First-principles data

| crystal | symmetry | case | functional | density of states within about 0.4 eV of the Fermi level [states/eV per atom] |
|---|---|---|---|---|
| cubic HfZrNi4 | F-43m, no. 216 | Ni_Zr[0] defect, 24 atoms per supercell | MS-B86bl | 0.779 |